| compound | symmetry | theory | remark | energy of mixing from InGaSSe and InGaSTe in the P3m1 structure [meV/atom] |
|---|---|---|---|---|
| In3Ga3S3TeSe2 | P31m | B3LYP | doubtful: it includes the strain energy of another functional's geometry | -3.514 |